Computed values

* RhAuAl2 (Cm, monoclinic): r2SCAN Rh 4d projected DOS at the Fermi level (states/eV per Rh atom) 0.58, Au 5d projected DOS at the Fermi level (states/eV per Au atom) 0.054, Al 3p projected DOS at the Fermi level (states/eV per Al atom) 0.18
* Ba4FeOs2O12 (R-3m): r2SCAN volume scaling exponent of the magnetic moment 0.19, bulk modulus 115 GPa
* Hf3TiRu2 (P4/mmm): r2SCAN Ti-site μ_spin magnitude (incl. SOC) 1.15 μB
* Ca2Ni3RhSi4 (P-4m2, tetragonal): r2SCAN enthalpy of formation -0.7 eV atom⁻¹
* Tl2Bi2SnS6 (P-31m, trigonal): r2SCAN + spin-orbit coupling spin-orbit-induced spin splitting in the valence band 0.00 meV, VB spin-splitting coefficient α 0.00 eV Å, spin splitting ΔCB 0.00 meV, conduction-band spin-splitting coefficient α 0.00 eV Å
* TlPbSbBr6 (P-31c, trigonal): r2SCAN+rVV10 shifted to the HSE06 gap computed absorption onset relative to the band gap 0.13 eV, threshold energy for direct absorption of 10 per micrometer 3.34 eV, coefficient of direct absorption for 589 nm light 0.00 per μm, photovoltaic efficiency limit of a 0.5 μm film from direct optical transitions 6.8 %
* NbFe6Al5 (Immm, orthorhombic): r2SCAN electron occupation of the 4d subshell per niobium atom 4.4, Nb 4d-band center vs. EF (occupied states) -2.74 eV, electron occupation of the 3d subshell per iron atom 6.9, Fe 3d-band center vs. EF (occupied states) -2.27 eV, electron occupation of the 3p subshell per aluminum atom 2.4, Al 3p-band center vs. EF (occupied states) -3.82 eV
* CaPb3Br8 (R-3m, rhombohedral): r2SCAN+rVV10 formation energy relative to the convex hull 34 meV atom⁻¹, cohesive energy per atom 3.28 eV atom⁻¹, volumetric mass density 5.24 g cm⁻³, formation energy per atom including spin-orbit coupling -1.261 eV atom⁻¹
* V2Al5 (P4/mbm, tetragonal): r2SCAN computed Eg 0.0 eV
* MgIn2O4 (Imma): r2SCAN shifted to the HSE06 gap index of refraction along a at a wavelength of 589 nm 1.95, b-axis refractive index at 589 nm 2.00, refractive index nc at 589 nm 1.98
* Ag3MnPd3O8 (C2/m, monoclinic): r2SCAN atomic volume 14 Å³/atom
* La5Rh (C2/m, monoclinic): r2SCAN dNN(La–Rh) 2.80 angstrom, nearest-neighbour La–La distance 3.58 angstrom
* Cs3PdS2 (R-3c, rhombohedral): HSE06 magnitude of the largest Pd magnetic moment within atomic spheres 0.51 μB, magnitude of the largest S magnetic moment within atomic spheres 0.12 μB
* Ti4Sb3 (I-43d, cubic): r2SCAN (remark: metallic, and in good metals electrons carry most of the heat) ratio of bulk modulus to shear modulus 1.74, longitudinal sound velocity 5.36 km/s, S-wave velocity VS 3.05 km/s, average acoustic velocity 3.39 km/s, ΘD 375 K, theoretical minimum κL 0.88 W/m-K
* Ba3Ti3O6(BO3)2 (P-62m, hexagonal): r2SCAN electron occupation of the 5p subshell per barium atom 5.9, occupied Ba 5p band centre relative to the VBM -10.80 eV, electron occupation of the 3d subshell per titanium atom 2.0, occupied Ti 3d band centre relative to the VBM -3.17 eV, electron occupation of the 2p subshell per boron atom 1.1, occupied B 2p band centre relative to the VBM -4.66 eV
* La4IrSi3 (Pmm2, orthorhombic): r2SCAN atomic volume 26 Å³/atom